Simulation summary

| Crystal | Space group | Theory | Modulus of rigidity (G) [GPa] | E [GPa] |
|---|---|---|---|---|
| Sb$_2$O(SO$_4$)$_2$ | P4$_1$2$_1$2, No. 92 | r2SCAN+rVV10 | 19 | 47 |
| GdSb$_2$ | Cmce, No. 64 | r2SCAN+rVV10 | 36 | 90 |
| ordered BeSiSb$_{0.5}$P$_{1.5}$ | C2, No. 5 | r²SCAN | 67 | 159 |
| Ca$_3$PtSb$_2$ | Pnma, No. 62 | r2SCAN+rVV10 | 29 | 73 |
| Mg$_8$GaSb$_7$F$_{40}$ | P1, No. 1 | r²SCAN | 30 | 75 |
| AlCrO$_3$ | P2$_1$/m, No. 11 | r²SCAN | 81 | 209 |
| BaSbSe$_2$F | P$\bar{1}$, No. 2 | r2SCAN+rVV10 | 15 | 37 |
| RuRh$_7$ | Fm$\bar{3}$m, No. 225 | r²SCAN | 170 | 426 |
| nevskite (bismuth monoselenide) | P$\bar{3}$m1, No. 164 | r2SCAN+rVV10 | 19 | 47 |
| AgMgGaSe$_3$ | Cm, No. 8 | r²SCAN | 16 | 45 |
| LiCu2Ge | Fm-3m | r²SCAN | 45 | 118 |
| Sc$_5$Ag$_3$ | P4/mmm, No. 123 | r²SCAN | 35 | 91 |
| CaAu$_2$Sn$_3$ | C2/m, No. 12 | r²SCAN | 19 | 51 |
| NaYOsH6 | F-43m | r²SCAN | 48 | 119 |
| Ti3Se | Cmcm | r²SCAN | 68 | 176 |
| chalcopyrite BeSnAs$_2$ | I$\bar{4}$2d, No. 122 | r2SCAN+rVV10 | 47 | 115 |
| ordered In$_{0.5}$Ga$_{0.5}$Bi | P4/nmm, No. 129 | r2SCAN+rVV10 | 14 | 37 |
| HfAl$_2$ | Fd$\bar{3}$m, No. 227 | r²SCAN | 107 | 250 |
| Ag$_3$SbS$_4$ | I$\bar{4}$2m, No. 121 | r²SCAN | 12 | 33 |
| Ho$_2$Te$_5$ | Cmcm, No. 63 | r2SCAN+D4 | 25 | 65 |
| Pd$_7$B$_3$ | P6$_3$mc, No. 186 | r2SCAN+rVV10 | 59 | 162 |
| V$_5$CAs$_3$ | P6$_3$/mcm, No. 193 | PBEsol | 86 | 224 |
| CrMnB2 | Amm2 | r²SCAN | 214 | 504 |
| strontium nitride (Sr$_3$N$_2$) | Ia$\bar{3}$, No. 206 | r²SCAN | 24 | 62 |